DFT results

A Cd-on-Ag substitution (CdAg) in 2H-silver nickel oxide (P6₃/mmc) (1 in 8) was studied in DFT-HSE06 (remark: doubtful: it includes the strain energy of another functional's geometry), where its substitution energy equals -1.2 eV.
A (001) thin film of dizirconium carbide (about 9 Å thick, with V for the outermost Zr) was studied in DFT-PBEsol, where its mean distance to the nearest neighbour equals 2.099 Å, its height between the outermost atoms equals 6.595 Å and its distance from a replaced site to the nearest atom of the rest of the film equals 1.968 Å.
Within r²SCAN+D3(BJ), Ru₂PtAl₃ (Cmmm) is found to have an energy of formation of -1.0 eV per atom.
A neutral Se vacancy (VSe) in a sheet of Mg₂SeI₂ (35-atom cell) was studied in TASK, where its ionization potential equals 4.7 eV.
Within MACE-MPA-0 (machine-learned potential), a neutral H interstitial in Zr6CoSe2 (P31m) (27-atom cell, from the pure elements) is found to have a defect formation energy of -0.4 eV.
A Lu-on-Ca substitution (LuCa) (12-fold site) in Ca₃Au₂Zn₂Sb₄ (P3̄m1) (1 in 9) was studied in GAM, where its density of states within about 0.4 eV of the Fermi level equals 0.280 states/eV per atom.
Within SG4, a ZnGaAsS(112̄0) slab (R3m) (13.7 Å film) is found to have a theoretical smallest direct gap of 1.407 eV.
Within DFT-PBEsol, a Sc₅PtAu₄(101) slab (P4/mmm) (6.6 Å film) is found to have a work function of 3.6 eV.